Calculated properties

PBEsol run on ordered Sc0.4In0.4Al0.2N in #160, R3m order with 25% unlike pairs finished: E − E(R-3m order, 0% unlike pairs) = 11.57 meV per atom